Task: estimate the r2SCAN-D4/SMD//B3LYP-D4 result for the aqueous cleavage of the Ge-Si bond of Ge(OH)-Si at a corner of a ten-atom cage cut from silicon and capped with H, as on a (111) face, with Si elsewhere (a cluster model of SiGe) by water (3 further explicit waters, in pure water, direct path with no adduct) (remark: this method missed its lab check).
Answer: free energy of the pre-reaction complex with respect to the isolated reactants at 25 °C 10.2 kJ/mol, ΔG‡ relative to separated reactants (Ge-O forming, Ge-Si breaking, H transfer, 25 °C) 141.9 kJ/mol and ΔG of the product complex vs. separated reactants (25 °C) 22.5 kJ/mol

Q: What does DLPNO-CCSD(T)/CBS//B3LYP-D4 plus ωB97M-V/SMD solvation give for the aqueous oxidation of the Si-H bond of Si(OH)3-H by H2O2 with NH3 (3 further explicit waters, etchant at 1 mol/L, its parts already together, multistep oxidation) (remark: this method missed its lab check)?
A: The free energy of the pre-reaction complex with respect to the isolated reactants at 25 °C is 16.5 kJ/mol, the ΔG‡(TS1) vs. separated reactants (Si–O formation, 25 °C) is 53.5 kJ/mol, the Gibbs free energy change for forming the intermediate adduct from the separated reactants at 25 °C is 35.0 kJ/mol, the G(TS2) − G(separated reactants) for H–O bond making, Si–H and O–O bond breaking and H transfer at 25 °C is 76.7 kJ/mol and the ΔG of the product complex vs. separated reactants (25 °C) is -431.2 kJ/mol.

Task: estimate the LC-ωPBE-D3(BJ)/SMD//B3LYP-D4 result for the breaking of the Zr-O bond in a cluster model of ZrO2, Zr(OH)3-OZr(OH)3, on reaction with HF in the aqueous phase (1 further explicit water, etchant at 1 M, pathway in which the metal is attacked first by the new group) (remark: this method missed its lab check; includes the metal's uptake of water; the metal may hold too few waters; forms with a further bridge, which can be much lower, were left out).
Answer: free energy of the pre-reaction complex with respect to the isolated reactants at 25 °C -15.8 kJ/mol, ΔG_TS1 referenced to the separate reactants (Zr–F bond making and H transfer, T = 25 °C) -8.4 kJ/mol, relative Gibbs energy of intermediate 1 (bond intact, new group other than H2O on the metal center, 25 °C, separated reactants = 0) -74.0 kJ/mol, Gibbs energy ΔG of transition state 2 (transfer of hydrogen) relative to the infinitely separated reactants at 25 °C -25.6 kJ/mol, ΔG of the second intermediate vs. separated reactants (bond intact, new ligand other than H2O on the metal, 25 °C) -69.5 kJ/mol and ΔG of the product complex vs. separated reactants (25 °C) -32.0 kJ/mol

Task: estimate the PBE0-D3(BJ)/SMD//B3LYP-D4 result for the Si-Cl cleavage reaction between the OH⁻ anion and halogen-etched silicon in aqueous media (cluster model: Si(SiH3)3-Cl) (4 additional explicit H₂O, etchant at 1 mol L⁻¹, associative reaction path) (remark: this method missed its lab check).
Answer: free energy of the pre-reaction complex with respect to the isolated reactants at 25 °C 32.6 kJ/mol, Gibbs free energy change for forming the intermediate adduct from the separated reactants at 25 °C 13.7 kJ/mol and ΔG of the product complex vs. separated reactants (25 °C) -74.4 kJ/mol

Task: estimate the ωB97M-V/SMD//B3LYP-D4 result for the aqueous cleavage of the Si-O bond of Si(OH)3-OC(O)CH3 (a cluster model of deposited SiO2) by HF2⁻ (3 additional explicit H₂O, etchant at 1 mol L⁻¹, associative reaction path) (remark: this method missed its lab check).
Answer: free energy of the pre-reaction complex with respect to the isolated reactants at 25 °C 8.0 kJ/mol, ΔG_TS1 referenced to the separate reactants (Si–F bond making and H transfer, T = 25 °C) 23.9 kJ/mol, Gibbs free energy change for forming the intermediate adduct from the separated reactants at 25 °C -1.8 kJ/mol, free energy of the second transition state (Si–O bond breaking and hydrogen transfer) with respect to the isolated reactants at 25 °C 7.3 kJ/mol and ΔG of the product complex vs. separated reactants (25 °C) -14.7 kJ/mol

Q: What does PBE0-D3(BJ)/SMD//B3LYP-D4 give for the aqueous oxidation of the Si-Si bond of SiF3-SiH2BH3⁻ (a cluster model of boron-doped silicon) by H2O2 (3 further explicit waters, etchant at 1 mol/L, multistep oxidation) (remark: this method missed its lab check)?
A: The free energy of the pre-reaction complex with respect to the isolated reactants at 25 °C is 28.6 kJ/mol, the Gibbs free energy change for forming the intermediate adduct from the separated reactants at 25 °C is 57.2 kJ/mol, the ΔG(25 °C) for separated reactants → TS2 (Si–Si and O–O cleavage with Si–O formation and H transfer) is 74.1 kJ/mol and the ΔG of the product complex vs. separated reactants (25 °C) is -474.9 kJ/mol.

Task: estimate the PBE0-D3(BJ)/SMD//B3LYP-D4 result for the NH3-facilitated reaction of water with Si(OH)3-H that breaks the Si–H bond in aqueous solution (3 additional explicit H₂O, etchant at 1 mol L⁻¹, associative reaction path) (remark: this method missed its lab check).
Answer: free energy of the pre-reaction complex with respect to the isolated reactants at 25 °C 11.9 kJ/mol, ΔG_TS1 referenced to the separate reactants (Si–O bond making and H transfer, T = 25 °C) 51.4 kJ/mol, Gibbs free energy of the first intermediate (adduct) relative to the separated reactants at 25 °C 41.2 kJ/mol, Gibbs energy at 25 °C of the second transition state, where the silicon–hydrogen bond breaks, referenced to infinitely separated reactants 69.7 kJ/mol, G_rel of intermediate 2 after bond scission and attachment of a new group to the center (25 °C, reference: separated reactants) 35.7 kJ/mol and Gibbs free energy of TS3 (H transfer) relative to the separated reactants at 25 °C 37.2 kJ/mol

Task: estimate the ωB97M-V/SMD//B3LYP-D4 result for the aqueous cleavage of the Si-N bond of Si(NH2)2(OH)-NH2 (a cluster model of silicon nitride) by HF with H3PO4 (3 further explicit waters, etchant at 1 mol/L, its parts already together, associative path) (remark: this method missed its lab check).
Answer: free energy of the pre-reaction complex with respect to the isolated reactants at 25 °C -19.3 kJ/mol, ΔG_TS1 referenced to the separate reactants (Si–F bond making and H transfer, T = 25 °C) -8.2 kJ/mol, Gibbs free energy of the first intermediate (adduct) relative to the separated reactants at 25 °C -54.7 kJ/mol, ΔG of the second intermediate vs. separated reactants (adduct, 25 °C) -34.4 kJ/mol, Gibbs energy ΔG at 25 °C of the third intermediate (an adduct) referenced to infinitely separated reactants -97.8 kJ/mol and ΔG(separated reactants → adduct Int4) at 25 °C -67.5 kJ/mol

Q: What does r2SCAN-D4/SMD//B3LYP-D4 give for rupture of the Sc-N linkage in the Sc(OH)2(H2O)-NHSc(OH)2(H2O) cluster (a model of ScN) by H2O2 with its O-O bond intact, in water (3 extra explicit H2O, [etchant] = 1 M, incoming ligand coordinates to the metal first) (remark: this method missed its lab check; includes the metal's uptake of water; the metal may hold too few waters; forms with a further bridge, which can be much lower, were left out)?
A: The free energy of the pre-reaction complex with respect to the isolated reactants at 25 °C is -74.7 kJ/mol, the ΔG_TS1 referenced to the separate reactants (Sc–O bond making and H transfer, T = 25 °C) is -48.0 kJ/mol, the G(intermediate) − G(separated reactants) at 25 °C (bond intact, new non-aqua ligand on the metal) is -100.5 kJ/mol, the free energy of the second transition state (Sc–N bond breaking and hydrogen transfer) with respect to the isolated reactants at 25 °C is -52.5 kJ/mol and the ΔG of the product complex vs. separated reactants (25 °C) is -155.1 kJ/mol.

Q: What does PBE0-D3(BJ)/SMD//B3LYP-D4 give for Si-H bond oxidation by HO2⁻ in water (Si cluster model SiH(SiH3)(OH)-H) (explicit solvation by 3 extra waters, 1 molar etchant, oxidation in more than one elementary step) (remark: this method missed its lab check)?
A: The free energy of the pre-reaction complex with respect to the isolated reactants at 25 °C is -13.3 kJ/mol, the ΔG‡(TS1) vs. separated reactants (Si–O formation, 25 °C) is 20.4 kJ/mol, the Gibbs free energy change for forming the intermediate adduct from the separated reactants at 25 °C is -2.0 kJ/mol, the G(TS2) − G(separated reactants) for H–O bond making, Si–H and O–O bond breaking and H transfer at 25 °C is 38.4 kJ/mol and the ΔG of the product complex vs. separated reactants (25 °C) is -440.0 kJ/mol.

Task: estimate the DLPNO-CCSD(T)/CBS//B3LYP-D4 plus ωB97M-V/SMD solvation result for the breaking of the Ge-Si bond in a cluster model of SiGe, GeH2(SiH3)-SiH3, on reaction with HF in the aqueous phase (1 further explicit water, etchant at 1 mol/L, direct path with no adduct) (remark: this method missed its lab check).
Answer: free energy of the pre-reaction complex with respect to the isolated reactants at 25 °C 30.1 kJ/mol, ΔG of the intermediate vs. separated reactants (bond broken, new group bound to the center, 25 °C) 247.9 kJ/mol, Gibbs energy ΔG of transition state 2 (transfer of hydrogen) relative to the infinitely separated reactants at 25 °C 253.4 kJ/mol and ΔG of the product complex vs. separated reactants (25 °C) 26.6 kJ/mol

Q: What does PBE0-D3(BJ)/SMD//B3LYP-D4 give for the aqueous oxidation of the Si-Si bond of SiH2(SiH3)-SiH3 (a cluster model of silicon) by HO2⁻ (1 further explicit water, etchant at 1 mol/L, multistep oxidation) (remark: this method missed its lab check; with so few waters the separated reactants lie too high, so the etchant seems too reactive)?
A: The free energy of the pre-reaction complex with respect to the isolated reactants at 25 °C is 28.5 kJ/mol, the ΔG‡(TS1) vs. separated reactants (Si–O formation, 25 °C) is 30.6 kJ/mol, the G(intermediate) − G(separated reactants) with the bond still intact at 25 °C is 10.4 kJ/mol, the ΔG‡ of TS2 measured from the separated reactants at 25 °C (Si–O formation with Si–Si and O–O scission) is 28.7 kJ/mol and the ΔG of the product complex vs. separated reactants (25 °C) is -477.0 kJ/mol.